Task: estimate the DFT-r2SCAN result for orthorhombic CaAu$_2$Al (Pnma, no. 62).
Answer: mean net atomic charge of Ca from Bader analysis 1.44 e, mean net atomic charge of Au from Bader analysis -1.56 e and mean net atomic charge of Al from Bader analysis 1.67 e